Computed values

orthorhombic ordered Sr0.5Ca0.5PtSn2 (space group Amm2)
functional: r²SCAN
spectral reflectance R(λ) at 450 nm: 50 %
spectral reflectance R(λ) at 550 nm: 49 %
spectral reflectance R(λ) at 633 nm: 47 %
spectral reflectance R(λ) at 650 nm: 47 %

Cs2PdAt6 (space group Fm-3m)
functional: r2SCAN+rVV10
spectral reflectance R(λ) at 450 nm: 19 %
spectral reflectance R(λ) at 550 nm: 5 %
spectral reflectance R(λ) at 633 nm: 22 %
spectral reflectance R(λ) at 650 nm: 29 %

trigonal Tc2H (space group P-3m1)
functional: r²SCAN
spectral reflectance R(λ) at 450 nm: 67 %
spectral reflectance R(λ) at 550 nm: 60 %
spectral reflectance R(λ) at 633 nm: 57 %
spectral reflectance R(λ) at 650 nm: 56 %

trigonal La2AsBr2 (space group P-3m1)
functional: r2SCAN+rVV10
spectral reflectance R(λ) at 450 nm: 24 %
spectral reflectance R(λ) at 550 nm: 16 %
spectral reflectance R(λ) at 633 nm: 14 %
spectral reflectance R(λ) at 650 nm: 15 %